First-principles data

SOGGA run on TiZrCl5F in I4mm, tetragonal (remark: not the ground state; doubtful: it includes the strain energy of another functional's geometry) finished: formation energy referenced to the Fm-3m phases of ZrTiF6 and ZrTiCl6 = 26.86 meV per atom
DFT-PBEsol run on TiZrClF5 in I4mm, tetragonal (remark: not the ground state; doubtful: the cell and its end members may not have kept one structure) finished: formation energy referenced to the Fm-3m phases of ZrTiF6 and ZrTiCl6 = 25.50 meV per atom
DFT-r2SCAN run on TiZrCl4F2 in I4/mmm, tetragonal (remark: doubtful: the cell and its end members may not have kept one structure) finished: formation energy referenced to the Fm-3m phases of ZrTiF6 and ZrTiCl6 = -26.89 meV per atom